Simulation summary

Within ωB97M-V//r2SCAN+rVV10, Si(100)-(2×1) with one Br on each dimer atom and adsorbed H2O (undissociated, 0.85 molecules/nm²) (remark: not checked against measurements) is found to have an adsorption energy (negative if bound) of -0.36 eV.
the elementary step CH3CCH2N(CH3)CH3* → CH3CCHN(CH3)CH3* + H* at the Al/Ni-terminated (110) surface of NiAl was studied in RPBE//rev-vdW-DF2, where its ETS − EIS, with the adsorbed reactant as initial state equals 0.69 eV.
NH2N(ads) → NH2(ads) + N(ads) on the Rh(111) surface was studied in harmonic transition-state theory on r2SCAN+rVV10//rev-vdW-DF2 (remark: the same calculation in rev-vdW-DF2 missed its lab check on barriers; the slab's lower magnetic state isn't used), where its log10 kf(200 °C) in s⁻¹ equals 4.5, its log10 kf(300 °C) in s⁻¹ equals 5.9, its log10 kf(400 °C) in s⁻¹ equals 7.0 and its base-10 logarithm of the per-site reverse rate constant in s⁻¹ at 300 °C and unit coverages equals -4.7.
CHCCHCHCHCHO(ads) → CHCCHCCHCHO(ads) + H(ads) on the Ru(0001) surface was studied in optB88-vdW//rev-vdW-DF2 (remark: the same calculation in rev-vdW-DF2 missed its lab check), where its ETS − EIS, with the adsorbed reactant as initial state equals 0.42 eV.
Within r2SCAN+rVV10, the reaction OH* + aniline → NHPh* + H2O (surface group's replacement) on hydroxylated monoclinic ZrO2(-111) with 4.5×10¹⁴ cm⁻² bridging OH groups (periodic surface cell, 1.33 nm²) is found to have a transition-state Bader charge of the reacting O atom of -1.24 e, a transition-state Bader charge of the reacting N atom of -1.27 e and a transition-state Bader charge of the reacting H atom of 0.59 e.
The C–C complex (C_{Si}–C_{Si}) in beta-Si3N4 (P63/m, hexagonal) (charge +1, spin 1/2, about Cs symmetry, nucleus: N with 1 C at 1.53 Å and 2 Si at 1.76 to 1.77 Å, 2.41 Å from the atom with the most spin, mean of 2 alike) was studied in r2SCAN on HSE06 geometries, where its Voronoi spin population of the atom equals 0.039 electrons.
Within harmonic transition-state theory on optB88-vdW//rev-vdW-DF2, CH3NH(a) → CH3(a) + NH(a) on the molybdenum (111) surface (remark: the same calculation in rev-vdW-DF2 missed its lab check on barriers) is found to have a log10 kf(200 °C) in s⁻¹ of -2.4, a log10 kf(300 °C) in s⁻¹ of 0.3, a log10 kf(400 °C) in s⁻¹ of 2.3 and a base-10 logarithm of the per-site reverse rate constant in s⁻¹ at 300 °C and unit coverages of -5.2.
the water-solvated [CrCl2(OH)(H2O)3] complex (oct., spin mult. 4) was studied in B3LYP-D4/C-PCM with no outer waters, where its max. harmonic vib. freq. equals 3808 1/cm.
Within r2SCAN meta-GGA, a-W2C (spin polarization not included) (remark: not checked against measurements; a learned potential made the glass; rough, from one cell) is found to have a bulk modulus of 310 GPa.
The etch step CCl4(g) → CCl2 (on 2 Ni) + 2 Cl (each on 1 Si), where the CCl2 is held only through its Cl, with no bond from its C to the surface (CCl4 breaking its C-Cl bond) on clean (010) surface of orthorhombic NiSi (Pnma setting with b < a and b < c) (1.13 nm^2 surface supercell) was studied in RPBE//r2SCAN+rVV10 (remark: not checked against measurements; the surface is metastable, as it has a lower form), where its ΔE_ads before reaction (negative if bound) equals 0.27 eV.
An O atom (bonded to 1 In and 3 Zn; 3.76 Å from the defect) at interstitial H (charge -1; as H on metal; nearest metals In at 1.8 Å, Zn at 1.9 Å, In at 2.5 Å, In at 2.8 Å and Zn at 2.8 Å) in a-InZnO (In:Zn = 1:1) was studied in HSE06 on r2SCAN geometries (remark: such values missed their lab check; a learned potential made the glass; usually not the lowest form at this charge), where its C_Q(¹⁷O) equals -1.61 MHz.
a single W adatom on Cu(111) with Zn in a quarter of its top layer was studied in r2SCAN+rVV10 (remark: not checked against measurements; the added element's arrangement is assumed), where its ΔE_hop, easy direction equals 0.250 eV.
Within PBE0-D3(BJ)//ωB97X-D3(BJ), the gas-phase oxidative addition Ru(CH3)Cp(CO) + SiH2Cl2 → Ru(SiH2Cl)(CH3)CpCl(CO) (remark: the same calculation in ωB97M-V missed its lab check on activation energies; part of the path wasn't followed, so the barrier may be higher) is found to have a ΔH‡(298 K) relative to separated reactants on the singlet surface of -54.4 kJ mol⁻¹.
Within a collision-limit estimate on PBE0-D3(BJ), the gas-phase reaction AsCl2(NCO) → AsCl2 + NCO (remark: not checked against measurements) is found to have a log10 k∞ (s⁻¹), upper bound, 200 °C of -16.2, a log10 k∞ (s⁻¹), upper bound, 300 °C of -10.2 and a log10 k∞ (s⁻¹), upper bound, 400 °C of -5.9.
gaseous Ir(EtCp)(cod) (cod: 1,5-cyclooctadiene) was studied in ωB97X-D3(BJ), where its μ equals 1.19 D.
the reaction IrO(Cp)* → IrO* + (Cp)* on Ir(211) was studied in optB88-vdW//rev-vdW-DF2 (remark: the same calculation in rev-vdW-DF2 missed its lab check; no saddle, as the path falls straight to the products; the top lies below the separated reactants or products), where its E_max(proposed path) − E(adsorbed reactant) equals -0.05 eV.